{"formula": "molybdenum", "sg": "Im-3m, no. 229", "case": "(111)-oriented single crystal, current in the (111) plane at 90° to [10-1], completely diffuse boundary scattering at the surfaces", "xc": "r²SCAN + a Boltzmann size-effect model", "thin-film resistivity at 295 K (5 nm thick) [μΩ cm]": 11.6, "thin-film resistivity at 295 K (10 nm thick) [μΩ cm]": 8.44, "thin-film resistivity at 295 K (20 nm thick) [μΩ cm]": 6.82}
{"formula": "Ni3Sn-type Rh3Mo", "case": "(0001)-oriented single crystal, current in the (0001) plane at 90° to [11-20], completely diffuse boundary scattering at the surfaces", "xc": "r²SCAN + a Boltzmann size-effect model", "remark": "not checked against measurements; its bulk resistivity comes from a calculation that missed its lab check", "thin-film resistivity at 295 K (5 nm thick) [μΩ cm]": 27.7, "thin-film resistivity at 295 K (10 nm thick) [μΩ cm]": 23.9, "thin-film resistivity at 295 K (20 nm thick) [μΩ cm]": 21.8}
{"formula": "Pd2Ta", "sg": "Immm, no. 71", "case": "J ∥ [1-10] on (110), single crystal, Fuchs-Sondheimer-type diffuse surfaces with p = 0", "xc": "r²SCAN + a Boltzmann size-effect model", "remark": "not checked against measurements; its bulk resistivity comes from a calculation that missed its lab check", "thin-film resistivity at 295 K (5 nm thick) [μΩ cm]": 21.8, "thin-film resistivity at 295 K (10 nm thick) [μΩ cm]": 17.2, "thin-film resistivity at 295 K (20 nm thick) [μΩ cm]": 14.8}
{"formula": "Ga2InAu2", "sg": "P63/mmc, no. 194", "case": "J ∥ [-12-10] on (10-10), single crystal, Fuchs-Sondheimer-type diffuse surfaces with p = 0", "xc": "r²SCAN + a Boltzmann size-effect model", "remark": "not checked against measurements; its bulk resistivity comes from a calculation that missed its lab check", "thin-film resistivity at 295 K (5 nm thick) [μΩ cm]": 19.0, "thin-film resistivity at 295 K (10 nm thick) [μΩ cm]": 14.6, "thin-film resistivity at 295 K (20 nm thick) [μΩ cm]": 12.1}
{"formula": "B2 RuSc", "case": "(111)-oriented single crystal, current in the (111) plane at 90° to [10-1], completely diffuse boundary scattering at the surfaces", "xc": "r²SCAN + a Boltzmann size-effect model", "remark": "not checked against measurements; its bulk resistivity comes from a calculation that missed its lab check", "thin-film resistivity at 295 K (5 nm thick) [μΩ cm]": 15.8, "thin-film resistivity at 295 K (10 nm thick) [μΩ cm]": 11.3, "thin-film resistivity at 295 K (20 nm thick) [μΩ cm]": 8.86}
{"formula": "Heusler AlZrCu2", "sg": "Fm-3m, no. 225", "case": "orientation-averaged, single crystal, diffuse surface scattering (p = 0)", "xc": "r²SCAN + spin-orbit coupling + a Boltzmann size-effect model", "remark": "not checked against measurements; its bulk resistivity comes from a calculation that missed its lab check", "thin-film resistivity at 295 K (5 nm thick) [μΩ cm]": 29.0, "thin-film resistivity at 295 K (10 nm thick) [μΩ cm]": 22.8, "thin-film resistivity at 295 K (20 nm thick) [μΩ cm]": 19.7, "thin-film resistivity at 295 K (50 nm thick) [μΩ cm]": 18.0}
{"formula": "LiPd", "sg": "P-6m2", "case": "(10-11) top surface, current in that plane and perpendicular to [-12-10], single crystal with fully diffuse surfaces", "xc": "r²SCAN + a Boltzmann size-effect model", "remark": "not checked against measurements; its bulk resistivity comes from a calculation that missed its lab check", "thin-film resistivity at 295 K (5 nm thick) [μΩ cm]": 27.6, "thin-film resistivity at 295 K (10 nm thick) [μΩ cm]": 18.8, "thin-film resistivity at 295 K (20 nm thick) [μΩ cm]": 13.7}
{"formula": "delta-Al3Ni2", "case": "(11-20)-oriented single crystal, current in the (11-20) plane at 90° to [0001], completely diffuse boundary scattering at the surfaces", "xc": "r²SCAN + a Boltzmann size-effect model", "remark": "not checked against measurements; its bulk resistivity comes from a calculation that missed its lab check", "thin-film resistivity at 295 K (5 nm thick) [μΩ cm]": 13.3, "thin-film resistivity at 295 K (10 nm thick) [μΩ cm]": 9.49, "thin-film resistivity at 295 K (20 nm thick) [μΩ cm]": 7.15}
{"formula": "ZrSi2-type LuGe2", "case": "(011)-oriented single crystal, current in the (011) plane at 90° to [100], completely diffuse boundary scattering at the surfaces", "xc": "r²SCAN + a Boltzmann size-effect model", "remark": "not checked against measurements; its bulk resistivity comes from a calculation that missed its lab check", "thin-film resistivity at 295 K (5 nm thick) [μΩ cm]": 71.4, "thin-film resistivity at 295 K (10 nm thick) [μΩ cm]": 57.8, "thin-film resistivity at 295 K (20 nm thick) [μΩ cm]": 50.8}
{"formula": "L10 ZnNi", "case": "J ∥ [100] on (001), single crystal, Fuchs-Sondheimer-type diffuse surfaces with p = 0", "xc": "r²SCAN + a Boltzmann size-effect model", "remark": "not checked against measurements; its bulk resistivity comes from a calculation that missed its lab check", "thin-film resistivity at 295 K (5 nm thick) [μΩ cm]": 28.7, "thin-film resistivity at 295 K (10 nm thick) [μΩ cm]": 17.1, "thin-film resistivity at 295 K (20 nm thick) [μΩ cm]": 10.9}
{"formula": "fluorite-type Ga2Pt", "sg": "Fm-3m, no. 225", "case": "(111)-oriented single crystal, current in the (111) plane at 90° to [10-1], completely diffuse boundary scattering at the surfaces", "xc": "r²SCAN + a Boltzmann size-effect model", "remark": "not checked against measurements; its bulk resistivity comes from a calculation that missed its lab check", "thin-film resistivity at 295 K (5 nm thick) [μΩ cm]": 19.3, "thin-film resistivity at 295 K (10 nm thick) [μΩ cm]": 14.8, "thin-film resistivity at 295 K (20 nm thick) [μΩ cm]": 12.6}
{"formula": "PtLi", "sg": "P-6m2, no. 187", "case": "J ∥ [-12-10] on (10-10), single crystal, Fuchs-Sondheimer-type diffuse surfaces with p = 0", "xc": "r²SCAN + a Boltzmann size-effect model", "remark": "not checked against measurements; its bulk resistivity comes from a calculation that missed its lab check", "thin-film resistivity at 295 K (5 nm thick) [μΩ cm]": 7.96, "thin-film resistivity at 295 K (10 nm thick) [μΩ cm]": 5.96, "thin-film resistivity at 295 K (20 nm thick) [μΩ cm]": 4.78}
{"formula": "filled Re3B-type V3PN", "case": "(100)-oriented single crystal, current in the (100) plane at 90° to [001], completely diffuse boundary scattering at the surfaces", "xc": "r²SCAN + a Boltzmann size-effect model", "remark": "not checked against measurements; its bulk resistivity comes from a calculation that missed its lab check; the mean free path is too short for Boltzmann transport to be reliable", "thin-film resistivity at 295 K (5 nm thick) [μΩ cm]": 117, "thin-film resistivity at 295 K (10 nm thick) [μΩ cm]": 105, "thin-film resistivity at 295 K (20 nm thick) [μΩ cm]": 99.0}
{"formula": "Cu3Ti-type SnCu3", "case": "upper face (011), I along [100], single grain, diffuse surfaces (p = 0), lattice parameters with a less than b", "xc": "r²SCAN + a Boltzmann size-effect model", "remark": "not checked against measurements; its bulk resistivity comes from a calculation that missed its lab check", "thin-film resistivity at 295 K (5 nm thick) [μΩ cm]": 13.0, "thin-film resistivity at 295 K (10 nm thick) [μΩ cm]": 9.39, "thin-film resistivity at 295 K (20 nm thick) [μΩ cm]": 7.38}
{"formula": "LaOs2Si2", "sg": "I4/mmm", "case": "averaged over orientations, single crystal with fully diffuse surfaces", "xc": "RPBE + a Boltzmann size-effect model", "remark": "not checked against measurements; its bulk resistivity comes from a calculation that missed its lab check", "thin-film resistivity at 295 K (5 nm thick) [μΩ cm]": 38.9, "thin-film resistivity at 295 K (10 nm thick) [μΩ cm]": 30.3, "thin-film resistivity at 295 K (20 nm thick) [μΩ cm]": 25.9, "thin-film resistivity at 295 K (50 nm thick) [μΩ cm]": 23.4}
{"formula": "SrCu2Si2", "sg": "I4/mmm", "case": "(100) top surface, current along [010], single crystal with fully diffuse surfaces", "xc": "r²SCAN + a Boltzmann size-effect model", "remark": "not checked against measurements; its bulk resistivity comes from a calculation that missed its lab check", "thin-film resistivity at 295 K (5 nm thick) [μΩ cm]": 25.5, "thin-film resistivity at 295 K (10 nm thick) [μΩ cm]": 18.7, "thin-film resistivity at 295 K (20 nm thick) [μΩ cm]": 15.0}
{"formula": "Hf2Si", "sg": "I4/mcm", "case": "averaged over orientations, single crystal with fully diffuse surfaces", "xc": "r²SCAN + spin-orbit coupling + a Boltzmann size-effect model", "remark": "not checked against measurements; its bulk resistivity comes from a calculation that missed its lab check", "thin-film resistivity at 295 K (5 nm thick) [μΩ cm]": 54.8, "thin-film resistivity at 295 K (10 nm thick) [μΩ cm]": 41.7, "thin-film resistivity at 295 K (20 nm thick) [μΩ cm]": 34.7, "thin-film resistivity at 295 K (50 nm thick) [μΩ cm]": 30.4}
{"formula": "AuCd-type IrMo", "case": "J ∥ [1-10] on (111), single crystal, Fuchs-Sondheimer-type diffuse surfaces with p = 0", "xc": "r²SCAN + a Boltzmann size-effect model", "remark": "not checked against measurements; its bulk resistivity comes from a calculation that missed its lab check; the phonons aren't converged", "thin-film resistivity at 295 K (5 nm thick) [μΩ cm]": 18.5, "thin-film resistivity at 295 K (10 nm thick) [μΩ cm]": 14.8, "thin-film resistivity at 295 K (20 nm thick) [μΩ cm]": 12.9}
{"formula": "L12 ZrRh3", "sg": "Pm-3m", "case": "averaged over orientations, single crystal with fully diffuse surfaces", "xc": "RPBE + a Boltzmann size-effect model", "remark": "not checked against measurements; its bulk resistivity comes from a calculation that missed its lab check", "thin-film resistivity at 295 K (5 nm thick) [μΩ cm]": 21.4, "thin-film resistivity at 295 K (10 nm thick) [μΩ cm]": 17.5, "thin-film resistivity at 295 K (20 nm thick) [μΩ cm]": 15.5, "thin-film resistivity at 295 K (50 nm thick) [μΩ cm]": 14.3}
{"formula": "L12 Cu3Pd", "case": "orientation-averaged, single crystal, diffuse surface scattering (p = 0)", "xc": "PBEsol + a Boltzmann size-effect model", "remark": "not checked against measurements; its bulk resistivity comes from a calculation that missed its lab check", "thin-film resistivity at 295 K (5 nm thick) [μΩ cm]": 9.65, "thin-film resistivity at 295 K (10 nm thick) [μΩ cm]": 6.44, "thin-film resistivity at 295 K (20 nm thick) [μΩ cm]": 4.63, "thin-film resistivity at 295 K (50 nm thick) [μΩ cm]": 3.42}
{"formula": "NiAs-type SnIr", "case": "(10-11)-oriented single crystal, current in the (10-11) plane at 90° to [-12-10], completely diffuse boundary scattering at the surfaces", "xc": "r²SCAN + a Boltzmann size-effect model", "remark": "not checked against measurements; its bulk resistivity comes from a calculation that missed its lab check", "thin-film resistivity at 295 K (5 nm thick) [μΩ cm]": 28.1, "thin-film resistivity at 295 K (10 nm thick) [μΩ cm]": 20.9, "thin-film resistivity at 295 K (20 nm thick) [μΩ cm]": 17.1}
{"formula": "Pb", "sg": "Fm-3m", "case": "(110) top surface, current along [1-10], single crystal with fully diffuse surfaces", "xc": "r²SCAN + a Boltzmann size-effect model", "remark": "the phonons aren't converged; the lattice has imaginary phonons at 295 K in one or more functionals", "thin-film resistivity at 295 K (5 nm thick) [μΩ cm]": 22.0, "thin-film resistivity at 295 K (10 nm thick) [μΩ cm]": 20.0, "thin-film resistivity at 295 K (20 nm thick) [μΩ cm]": 18.9}
{"formula": "L10 GaTi", "case": "J ∥ [010] on (101), single crystal, Fuchs-Sondheimer-type diffuse surfaces with p = 0", "xc": "r²SCAN + a Boltzmann size-effect model", "remark": "not checked against measurements; its bulk resistivity comes from a calculation that missed its lab check", "thin-film resistivity at 295 K (5 nm thick) [μΩ cm]": 17.0, "thin-film resistivity at 295 K (10 nm thick) [μΩ cm]": 14.5, "thin-film resistivity at 295 K (20 nm thick) [μΩ cm]": 13.2}
{"formula": "L10 CdPt", "case": "(100)-oriented single crystal, current in the (100) plane at 90° to [010], completely diffuse boundary scattering at the surfaces", "xc": "r²SCAN + a Boltzmann size-effect model", "remark": "not checked against measurements; its bulk resistivity comes from a calculation that missed its lab check", "thin-film resistivity at 295 K (5 nm thick) [μΩ cm]": 12.5, "thin-film resistivity at 295 K (10 nm thick) [μΩ cm]": 7.84, "thin-film resistivity at 295 K (20 nm thick) [μΩ cm]": 5.28}